hydroxylated α-Al2O3(0001) with 15.3 bridging OH/nm², after substitution of 5.1 OH/nm² by Cl (surface unit cell of 1.37 nm²) was studied in r2SCAN+rVV10 (remark: a rebuilt layer, which a real surface needn't reach), where its average Bader charge, before surface modification, on surface Al atoms that receive 1 added Cl equals 2.60 e, its mean QTAIM (Bader) atomic charge of surface Al in the modified surface, 1 added Cl attached equals 2.58 e, its mean d(Al–O) of intact back bonds, pre-modification, surface Al receiving 1 added Cl equals 1.892 angstrom and its average length of the unbroken Al–O back bonds after surface modification, for surface Al atoms with 1 added Cl attached equals 1.851 angstrom.
Within r2SCAN + spin-orbit coupling + Boltzmann transport with a constant mean free path, ZrNiGa [P-62m] (r2SCAN structure) (remark: the same calculation in r2SCAN missed its lab check; so anisotropic that a polycrystal's value can lie far from the mean; numerically unsure, as it hardly conducts in one direction) is found to have an apparent charge-carrier density from the modulus of the mean Hall constant at 295 K of 0.401 ×10²² cm⁻³.